Simulation summary

Compound & System & Theory & Remark & Bader charge of the reacting N atom at the transition state [e] & Bader charge of the reacting H atom at the transition state [e] & Bader charge of the reacting Mo atom at the transition state [e] & Bader charge of the reacting C atom at the transition state [e] \\
\hline
a-Si₃N₄ with 4.3 NH₂/nm² and 4.3 NH/nm² & reaction N-H* + MoCp2H2 → N-MoH2(C5H5)* + CpH (MoCp2H2 = bis(cyclopentadienyl)dihydridomolybdenum) at a full inhibitor layer of acetylacetone (enol) (bound by Hacac + NH2* → C5H7O2* + NH3; 3.4 per nm²), less one molecule per cell,, 1.16 nm² cell & r2SCAN+rVV10 & a spectator ligand has slipped on or left its metal; one patch of a glass that a learned potential made; the slab has a lower form & -1.59 & 0.08 & 1.42 & -0.10 \\